Simulation summary

When hexafluoroacetylacetone (enol) adsorbed on hydroxylated rutile SnO2(110), with 4.7 terminal OH and 4.7 bridging OH per nm² (intact molecule, surface coverage 0.78 nm^-2) is calculated with r2SCAN+rVV10, the shortest hydrogen bond donated by surface O-H groups, H···O distance is 1.80 Å and the largest O-H bond length change upon adsorption is -0.010 Å.